DFT results

## a 6-atom Al cluster on α-cristobalite SiO2(101) with 4.9 single silanols per nm², lowest form found, unreacted with the surface
PBEsol results
remark: the same calculation in r2SCAN+rVV10 missed its lab check; may include a change of the surface itself; rests on an intact structure that is metastable against reacting with the surface
binding energy per atom against isolated adatoms (positive if bound): 1.57 eV
energy to detach one atom as an isolated adatom: 2.56 eV
energy per atom relative to the bulk metal: 1.44 eV
binding energy per atom against free atoms (positive if bound): 2.37 eV
energy to split into adsorbed clusters of 4 and 2 atoms: 3.71 eV
energy to split into adsorbed clusters of 3 and 3 atoms: 3.31 eV

## adsorbed Ag cluster of size n = 2 on Al(111), most stable configuration found, no reaction with the surface
PBEsol results
remark: the same calculation in r2SCAN+rVV10 missed its lab check
binding energy per atom against isolated adatoms (positive if bound): 0.15 eV
energy to detach one atom as an isolated adatom: 0.30 eV
energy per atom relative to the bulk metal: 0.43 eV
binding energy per atom against free atoms (positive if bound): 2.66 eV

## a 2-atom Mo cluster on Cu(100), lowest form found, unreacted with the surface
RPBE results
remark: the same calculation in r2SCAN+rVV10 missed its lab check
binding energy per atom against isolated adatoms (positive if bound): 1.37 eV
energy to detach one atom as an isolated adatom: 2.73 eV
energy per atom relative to the bulk metal: 2.11 eV
binding energy per atom against free atoms (positive if bound): 3.54 eV

## a 5-atom Rh cluster on bare TiN(111), ending in Ti, lowest form found, unreacted with the surface
PBEsol results
remark: the same calculation in r2SCAN+rVV10 missed its lab check; includes a change of the slab's own moment; a larger cell may hold a lower, longer shape; the slab's magnetism may be an artefact
binding energy per atom against isolated adatoms (positive if bound): 0.11 eV
energy to detach one atom as an isolated adatom: 0.11 eV
energy per atom relative to the bulk metal: -0.52 eV
binding energy per atom against free atoms (positive if bound): 7.19 eV
energy to split into adsorbed clusters of 3 and 2 atoms: 0.14 eV

## Co_3 cluster on monolayer WSe2, most stable configuration found, no reaction with the surface
rev-vdW-DF2 results
remark: the same calculation in r2SCAN+rVV10 missed its lab check; rests on an intact structure that is metastable against reacting with the surface
binding energy per atom against isolated adatoms (positive if bound): 0.53 eV
energy per atom relative to the bulk metal: 2.56 eV
binding energy per atom against free atoms (positive if bound): 2.61 eV

## 6-atom indium cluster on oxygen-covered Ru(0001) (1/4 monolayer, hcp hollows, 2×2), most stable configuration found, no reaction with the surface
r2SCAN+rVV10 results
remark: this method missed its lab check; a larger cell may hold a lower, longer shape; the slab's magnetism may be an artefact
binding energy per atom against isolated adatoms (positive if bound): 0.09 eV
energy to detach one atom as an isolated adatom: 0.09 eV
binding energy per atom against free atoms (positive if bound): 3.23 eV
energy to split into adsorbed clusters of 4 and 2 atoms: 0.04 eV
energy to split into adsorbed clusters of 3 and 3 atoms: -0.08 eV

## clean m-HfO2(-111) surface with an adsorbed Mo_4 cluster, most stable configuration found, no reaction with the surface
PBEsol results
remark: the same calculation in r2SCAN+rVV10 missed its lab check; rests on an intact structure that is metastable against reacting with the surface
binding energy per atom against isolated adatoms (positive if bound): 3.09 eV
energy to detach one atom as an isolated adatom: 4.07 eV

## Ir3 cluster on H-terminated Si(111) (one H per top Si atom), best structure found, including reacted configurations
r2SCAN+rVV10 results
remark: this method missed its lab check; it reacts with the surface, and a lower structure may well be missing
binding energy per atom against isolated adatoms (positive if bound): 1.48 eV
energy per atom relative to the bulk metal: 0.91 eV
binding energy per atom against free atoms (positive if bound): 6.66 eV

## cluster of 4 Ta atoms on freestanding single-layer MoS2 with one S vacancy per 16 top-layer S sites, most stable configuration found, no reaction with the surface
HSE06+D3(BJ)//r2SCAN+rVV10 results
remark: the same calculation in r2SCAN+rVV10 missed its lab check; each separated part has a vacancy of its own; rests on an intact structure that is metastable against reacting with the surface; the flat form isn't level
binding energy per atom against isolated adatoms (positive if bound): -0.54 eV
energy to split into adsorbed clusters of 2 and 2 atoms: 0.54 eV

## a 3-atom Au cluster on bare β-Mo2N(001), lowest form found, unreacted with the surface
r2SCAN+rVV10 results
remark: this method missed its lab check; the slab's magnetism may be an artefact; the flat form isn't level
binding energy per atom against isolated adatoms (positive if bound): -0.19 eV
energy to detach one atom as an isolated adatom: 1.20 eV
energy per atom relative to the bulk metal: 0.02 eV
binding energy per atom against free atoms (positive if bound): 3.80 eV

## adsorbed Rh cluster of size n = 5 on Ag(111), most stable configuration found, no reaction with the surface
PBEsol results
remark: the same calculation in r2SCAN+rVV10 missed its lab check
binding energy per atom against isolated adatoms (positive if bound): 1.41 eV
energy to detach one atom as an isolated adatom: 1.79 eV
energy per atom relative to the bulk metal: 1.86 eV
binding energy per atom against free atoms (positive if bound): 4.81 eV
energy to split into adsorbed clusters of 3 and 2 atoms: 2.29 eV

## Ru_6 on θ-TaN(0001) terminated by 1 ML NH at the next N sites, most stable configuration found, no reaction with the surface
PBEsol results
remark: the same calculation in r2SCAN+rVV10 missed its lab check; rests on an intact structure that is metastable against reacting with the surface; an idealized termination
binding energy per atom against isolated adatoms (positive if bound): 1.23 eV
energy to detach one atom as an isolated adatom: 1.25 eV
energy per atom relative to the bulk metal: 2.87 eV
binding energy per atom against free atoms (positive if bound): 4.90 eV
energy to split into adsorbed clusters of 4 and 2 atoms: 3.52 eV
energy to split into adsorbed clusters of 3 and 3 atoms: 2.72 eV

## 2-atom Ir cluster adsorbed on H-passivated Ge(100)-2×1, one H bonded to every dimer atom, best structure found, including reacted configurations
r2SCAN+rVV10 results
remark: this method missed its lab check; may include a change of the surface itself; it reacts with the surface, and a lower structure may well be missing
binding energy per atom against isolated adatoms (positive if bound): 0.93 eV
energy per atom relative to the bulk metal: 1.50 eV
binding energy per atom against free atoms (positive if bound): 6.08 eV

## adsorbed Al cluster of size n = 4 on Rh(111), most stable configuration found, no reaction with the surface
RPBE results
remark: the same calculation in r2SCAN+rVV10 missed its lab check; a larger cell may hold a lower, longer shape
binding energy per atom against isolated adatoms (positive if bound): 0.15 eV
energy to detach one atom as an isolated adatom: 0.13 eV
energy per atom relative to the bulk metal: -0.95 eV
binding energy per atom against free atoms (positive if bound): 4.11 eV
energy to split into adsorbed clusters of 2 and 2 atoms: 0.43 eV

## Pd_5 cluster on the clean W-terminated WC(0001) surface, most stable configuration found, no reaction with the surface
r2SCAN+rVV10 results
remark: this method missed its lab check; a larger cell may hold a lower, longer shape
binding energy per atom against isolated adatoms (positive if bound): 0.14 eV
energy to detach one atom as an isolated adatom: 0.28 eV
binding energy per atom against free atoms (positive if bound): 5.01 eV
energy to split into adsorbed clusters of 3 and 2 atoms: 0.36 eV

## 4-atom Al nanocluster on adsorbate-free beta-Si3N4(0001), most stable configuration found, no reaction with the surface
r2SCAN+rVV10 results
remark: this method missed its lab check; the program warned about an electronic state; the surface is metastable, as it has a lower form
binding energy per atom against isolated adatoms (positive if bound): -0.67 eV
energy to detach one atom as an isolated adatom: -1.30 eV

## a 2-atom Ru cluster on monolayer MoSe2, lowest form found, unreacted with the surface
rev-vdW-DF2 results
remark: the same calculation in r2SCAN+rVV10 missed its lab check; rests on an intact structure that is metastable against reacting with the surface; a cluster changed between flat and heaped in this method; the flat form isn't level
binding energy per atom against isolated adatoms (positive if bound): 0.30 eV
energy to detach one atom as an isolated adatom: 0.60 eV
energy per atom relative to the bulk metal: 4.06 eV
binding energy per atom against free atoms (positive if bound): 3.10 eV

## a 3-atom Ag cluster on bare GaN(10-10), lowest form found, unreacted with the surface
r2SCAN+rVV10 results
remark: this method missed its lab check
binding energy per atom against isolated adatoms (positive if bound): 0.57 eV
energy to detach one atom as an isolated adatom: 0.70 eV
energy per atom relative to the bulk metal: 0.90 eV
binding energy per atom against free atoms (positive if bound): 2.27 eV

## adsorbed Ta3 cluster on the basal plane of monolayer 1T-HfS2, most stable configuration found, no reaction with the surface
PBEsol results
remark: the same calculation in r2SCAN+rVV10 missed its lab check; a much lower form may have been missed; rests on an intact structure that is metastable against reacting with the surface
binding energy per atom against isolated adatoms (positive if bound): -0.10 eV
energy to detach one atom as an isolated adatom: 0.75 eV
energy per atom relative to the bulk metal: 2.69 eV
binding energy per atom against free atoms (positive if bound): 6.24 eV

## supported Ru_2 cluster on bare GaAs(110), best structure found, including reacted configurations
PBEsol results
remark: the same calculation in r2SCAN+rVV10 missed its lab check; an atom lies within the surface; it reacts with the surface, and a lower structure may well be missing
binding energy per atom against isolated adatoms (positive if bound): 0.64 eV
energy per atom relative to the bulk metal: 1.61 eV
binding energy per atom against free atoms (positive if bound): 6.16 eV

## graphene-supported In_2 cluster, most stable configuration found, no reaction with the surface
rev-vdW-DF2 results
remark: the same calculation in r2SCAN+rVV10 missed its lab check
binding energy per atom against isolated adatoms (positive if bound): 0.15 eV
energy to detach one atom as an isolated adatom: 0.30 eV
binding energy per atom against free atoms (positive if bound): 1.05 eV

## Ti_3 cluster on monolayer WS2, most stable configuration found, no reaction with the surface
r2SCAN+rVV10 results
remark: this method missed its lab check; rests on an intact structure that is metastable against reacting with the surface
binding energy per atom against isolated adatoms (positive if bound): 1.28 eV
energy to detach one atom as an isolated adatom: 2.71 eV
energy per atom relative to the bulk metal: 1.73 eV
binding energy per atom against free atoms (positive if bound): 3.14 eV

## a 4-atom Ru cluster on bare CoSi2(111), ending in a Si-Co-Si trilayer, lowest form found, unreacted with the surface
r2SCAN+rVV10 results
remark: this method missed its lab check; the flat form isn't level
binding energy per atom against isolated adatoms (positive if bound): -0.40 eV
energy per atom relative to the bulk metal: 0.13 eV
binding energy per atom against free atoms (positive if bound): 6.54 eV

## supported Sb_4 cluster on bare AlN(10-10), most stable configuration found, no reaction with the surface
PBEsol results
remark: the same calculation in r2SCAN+rVV10 missed its lab check
binding energy per atom against isolated adatoms (positive if bound): 1.02 eV
energy to detach one atom as an isolated adatom: 1.61 eV
binding energy per atom against free atoms (positive if bound): 3.45 eV
energy to split into adsorbed clusters of 2 and 2 atoms: 0.69 eV